Crystal; Space group; Case; Method; Result
Be5ZnO6; P31m; -; PBE; volume 7.8 Å³ per atom
(010) Zr3MoC4 surface; C2/m; slab thickness = 8.1 Å; PBEsol; surface energy 3.06 J/m²